* H interstitial defect in amorphous InGaZnO4, realization no. 7 of the 168-atom cell: HSE06 (relaxed in HSE06) (remark: a learned potential made the glass; not checked against measurements; the RPA puts such levels lower in energy) transition level below conduction band (+1/-1, between each charge's most stable site, counting only the hydride at -1) -0.81 eV, transition level below conduction band (+1/-1, between each charge's most stable site) -0.47 eV